Simulation summary

* Ta(CH3)Cl_ads → Ta(CH3)_ads + Cl_ads on aluminum-terminated Al3Ta(110): r2SCAN+rVV10//rev-vdW-DF2 (remark: the same calculation in rev-vdW-DF2 missed its lab check) activation barrier relative to the adsorbed reactant 0.89 eV
* *CHCH2CH2C → *CCH2CH2C + *H over Ir(211): r2SCAN+rVV10//rev-vdW-DF2 (remark: the same calculation in rev-vdW-DF2 missed its lab check) activation barrier relative to the adsorbed reactant 0.25 eV
* decomposition of adsorbed Ta((CH3)3CNH)(NH) to adsorbed Ta(NH) and (CH3)3CNH on the nitrogen-terminated (10-11) surface of ε-TaN: rev-vdW-DF2 (remark: this method missed its lab check) activation barrier relative to the adsorbed reactant 0.77 eV
* C6* chain scission to CCCCC* and C* over Al-terminated Al3Ti(110), chain-C6: a chain of bare carbon atoms: r2SCAN+rVV10//rev-vdW-DF2 (remark: the same calculation in rev-vdW-DF2 missed its lab check; the barrier may be too low, as DFT didn't follow the whole path) activation barrier relative to the adsorbed reactant 1.43 eV
* CCCC(ads) → 2 C2(ads) on CoSi(100) with Co/Si termination: r2SCAN+rVV10//rev-vdW-DF2 (remark: the same calculation in rev-vdW-DF2 missed its lab check; the slab's lower magnetic state isn't used) activation barrier relative to the adsorbed reactant 0.76 eV
* the reaction CH3CH* → CH2CH* + H* on Si-terminated Mo3Si(110): rev-vdW-DF2 (remark: this method missed its lab check) activation barrier relative to the adsorbed reactant 0.53 eV
* reaction Al(Me-amd)(CH3)2* → Al(CH3)2* + Me-amd* on Cu(111), Me-amd: N,N'-dimethylacetamidinate: RPBE//rev-vdW-DF2 (remark: the reactant is unbound in this method, so this means little) activation barrier relative to the adsorbed reactant 0.35 eV
* H loss from SiH4* to give SiH3* and H* on the Si-terminated (10-11) facet of hexagonal-phase MoSi2: r2SCAN+rVV10//rev-vdW-DF2 (remark: the same calculation in rev-vdW-DF2 missed its lab check; the saddle is mainly another motion than the bond's breaking) activation barrier relative to the adsorbed reactant 0.27 eV, apparent activation energy relative to the gas-phase reactant 0.04 eV
* the reaction Ru(acac)2(CO)2* → Ru(CH3C(O)CHC(CH2)O)(acac)(CO)2* + H* on Ru(0001) precovered with 1.3 acac per nm², 1.59 nm² cell, acac: acetylacetonate: rev-vdW-DF2 (remark: this method missed its lab check on clean surfaces' barriers; the barrier may be too high, as the path starts above the reactants' lowest state) activation barrier relative to the adsorbed reactant 0.59 eV, ΔEa,app (covered − clean), with gas-phase reference states 0.52 eV
* Al(C2H5)3F* → Al(C2H5)3* + F* on Al/Rh-terminated RhAl(110): RPBE//rev-vdW-DF2 (remark: a bond is so stretched that an adsorbate may be little more than its pieces) activation barrier relative to the adsorbed reactant 0.36 eV
* amidinate ligand loss Al(Me-amd)I2* → AlI2* + Me-amd* on mixed Al/Ir-terminated IrAl(110), Me-amd: N,N'-dimethylacetamidinate: rev-vdW-DF2 (remark: this method missed its lab check; an adsorbate has partly split) activation barrier relative to the adsorbed reactant 0.28 eV
* bond cleavage in SiBrN(CH3)2* to yield N(CH3)2* and SiBr* on the Si-terminated TiSi(210) slab (bulk cell with b < c < a): rev-vdW-DF2 (remark: this method missed its lab check) activation barrier relative to the adsorbed reactant 0.89 eV
* reaction SiH3Cl* → SiH3* + Cl* on Si-terminated ZrSi2(021) (axes c < a < b): r2SCAN+rVV10//rev-vdW-DF2 (remark: the same calculation in rev-vdW-DF2 missed its lab check; DFT didn't follow the whole path) activation barrier relative to the adsorbed reactant 0.15 eV, apparent activation energy relative to the gas-phase reactant -0.35 eV
* CH3CH2CH(ad) → CH3CH2C(ad) + H(ad) on β-Mo2N(001) (Mo/N-terminated): optB88-vdW//rev-vdW-DF2 (remark: the same calculation in rev-vdW-DF2 missed its lab check) activation barrier relative to the adsorbed reactant 0.05 eV
* the reaction TiCpCl3* → TiCpCl2* + Cl* on Si-terminated C49-TiSi2(021) (axes a < c < b): optB88-vdW//rev-vdW-DF2 (remark: the same calculation in rev-vdW-DF2 missed its lab check; DFT didn't follow the whole path) activation barrier relative to the adsorbed reactant 0.16 eV, apparent activation energy relative to the gas-phase reactant -0.38 eV
* reaction NbH(Cp)* → Nb(Cp)* + H* on Si-terminated NbSi2(10-12): rev-vdW-DF2 (remark: this method missed its lab check) activation barrier relative to the adsorbed reactant 0.54 eV